Task: estimate the r2SCAN result for V6PtGa5 in Immm, No. 71.
Answer: minimum platinum–gallium bond distance d_min 2.59 Å, shortest V–V bond length 2.65 Å and minimum vanadium–gallium bond distance d_min 2.66 Å

Task: estimate the r2SCAN result for Mg3Pd5 in Cmmm, No. 65.
Answer: average QTAIM atomic volume of Mg 5.4 Å³ and average QTAIM atomic volume of Pd 21.4 Å³

Q: What does r2SCAN+U give for Sr2FeTcO6 in I4/m?
A: The real permittivity ε′ at 633 nm is 2.8 and the imaginary part of the dielectric function at 633 nm is 3.0.

Q: What does r2SCAN give for La2Pd3Ge in Fmmm, No. 69?
A: The germanium 4s occupation number per atom is 1.4, the occupied Ge 4s band center relative to the Fermi level is -8.64 eV, the germanium 4p occupation number per atom is 2.8 and the occupied Ge 4p band center relative to the Fermi level is -2.48 eV.

Q: What does r2SCAN+U give for BaMn2FeSi2O9 in C2, No. 5?
A: The magnetic moment is 0.27 μB/atom.

Q: What does r2SCAN give for NbNi4Ir in F-43m, No. 216?
A: The volume is 12.0 A^3/atom.

Q: What does GW (G₀W₀@HSE06) give for Ge2TeSe in R-3m, No. 166?
A: The calculated direct band gap is 0.58 eV, the quasiparticle renormalization factor Z at the VBM is 0.78, the quasiparticle renormalization factor Z at the CBM is 0.78, the calculated E_g (with SOC) is 0.44 eV and the calculated minimum direct band gap with spin-orbit coupling is 0.46 eV.

Task: estimate the r2SCAN result for Pd5Se in C2/m, No. 12.
Answer: interband part of Im ε(ω) at a photon energy of 3 eV 12 and interband part of Im ε(ω) at a photon energy of 5 eV 5.6

Task: estimate the r2SCAN+U+rVV10 result for Mn2VO9 in P2_1, No. 4.
Answer: minimum manganese–oxygen bond distance d_min 1.56 Å and minimum vanadium–oxygen bond distance d_min 1.56 Å

Q: What does r2SCAN+rVV10 give for C2H10AlB5N2O10 in Pc?
A: The rate of change of the band gap with pressure is 159 meV/GPa, the calculated band gap volume deformation potential is -5.31 eV, the calculated dE_g^dir/d ln V is -5.31 eV and the incompressibility K is 33.4 GPa.

Q: What does r2SCAN + spin-orbit coupling give for ScCoNi2C in P4/mmm, No. 123?
A: The m_orb(Ni) for M ∥ a is 0.008 Bohr magnetons and the m_orb(C) for M ∥ a is 0.003 Bohr magnetons.

Task: estimate the r2SCAN+rVV10 result for Sr2Au2Bi3 in C2/m, No. 12.
Answer: hyperbolic spectral bandwidth Δ(ħω) 0.00 eV and avg. Im ε_inter for λ from 800 to 2500 nm 36

Task: estimate the r2SCAN result for Hf2Mn2Ga in P4/mbm, No. 127.
Answer: gallium 4p occupation number per atom 2.6 and occupied Ga 4p band center relative to the Fermi level -2.86 eV

Task: estimate the HSE06 + spin-orbit coupling result for Cu2ZnSnTe3Se in Cm, No. 8.
Answer: electron band mass 0.23 mₑ

Q: What does r2SCAN give for K2PbRh2O6 in C2/m, No. 12?
A: The rate of change of the band gap with pressure is 33.9 meV/GPa, the calculated band gap volume deformation potential is -2.75 eV, the calculated dE_g^dir/d ln V is -2.71 eV and the incompressibility K is 80.9 GPa.

Task: estimate the r2SCAN+rVV10 result for AlSiS in R-3m.
Answer: aluminum 3p occupation number per atom 1.6, silicon 3p occupation number per atom 2.9, occupied Si 3p band center relative to the valence band maximum -3.22 eV, sulfur 3p occupation number per atom 4.7 and occupied S 3p band center relative to the valence band maximum -4.54 eV

Q: What does r2SCAN give for Hf2TiIr3 in Immm, No. 71?
A: The CIE 1976 lightness is 76, the CIELAB a* (+ red, − green) is 0.00, the CIELAB yellow-blue coordinate b* is -1 and the chroma in the CIE L*a*b* colour space is 1.

Task: estimate the HSE06 result for Na2SrUTe4 in I-4m2, No. 119.
Answer: calculated band gap 1.50 eV

Task: estimate the r2SCAN+U result for LiMoSb2O8 in Cmmm, No. 65.
Answer: formation energy relative to the convex hull 68 meV per atom, density 5.82 g/cm3 and formation energy per atom including spin-orbit coupling -1.791 eV atom⁻¹

Q: What does r2SCAN+U shifted to the HSE06 gap give for Mg3FeO4 in C2/m, No. 12?
A: The principal refractive index at 589 nm (axis inclined 40° to c) is 1.84, the refractive index along the b axis at 589 nm is 1.84 and the real part of the refractive index at 589 nm with the electric field 41° off the a axis is 1.86.

Q: What does r2SCAN + spin-orbit coupling give for BaMnF4 in I4/mcm?
A: The magnetocrystalline anisotropy constant is 0.10 MJ/m³ and the magnetic anisotropy ΔE is 0.063 meV per magnetic atom.

Q: What does r2SCAN give for MgAg2Zn3 in Fmmm?
A: The reflectance at a wavelength of 450 nm is 75 %, the reflectance at a wavelength of 550 nm is 73 %, the reflectance at a wavelength of 633 nm is 71 % and the reflectance at a wavelength of 650 nm is 72 %.

Task: estimate the r2SCAN result for ZrPdCu4 in F-43m, No. 216.
Answer: reflectance at a wavelength of 450 nm 49 %, reflectance at a wavelength of 550 nm 53 %, reflectance at a wavelength of 633 nm 59 % and reflectance at a wavelength of 650 nm 58 %

Q: What does r2SCAN+rVV10 give for LiIn5Se8 in P-42m, No. 111?
A: The indium 5s occupation number per atom is 1.0, the occupied In 5s band center relative to the valence band maximum is -5.85 eV, the indium 5p occupation number per atom is 1.6, the selenium 4p occupation number per atom is 4.6 and the occupied Se 4p band center relative to the valence band maximum is -2.12 eV.